Simulation summary

We ran r2SCAN on LuHgOS (Cmme) and found that its average volume per atom is 18.8 Å³ per atom.
When BaCaMgTe3 (Cmcm) (-3% biaxial strain in the (100) plane) is calculated with r2SCAN, the static dielectric constant ε0 is 12.0.
When Ag3LaSi2 (Cmmm) is calculated with PBEsol, the bulk modulus B is 103 GPa.
When SbSCl (C2/m) is calculated with HSE06+D3(BJ), the theoretical Eg^dir is 2.366 eV.
When ZrSe2 (R-3m) (+0.75% biaxial strain in the (0001) plane) is calculated with HSE06+D3, the out-of-plane strain ε⊥ for the (0001) orientation is -0.379 %.
When YPd2Sn (Fm-3m) (at 5 GPa) is calculated with r2SCAN+SOC, the density of states within about 0.2 eV of the Fermi energy is 0.467 states/eV per atom and the avg. Fermi velocity vF is 5.292 10⁵ m/s.
We ran PET-OMAD-S (machine-learned potential) on Hg4Zn2STe5 (P3m1) and found that its enthalpy of formation is -0.22 eV/atom.
When Ag4PtCu (C2/m) is calculated with PET-MAD-S 1.6 (machine-learned potential), the enthalpy of formation is 0.03 eV/atom.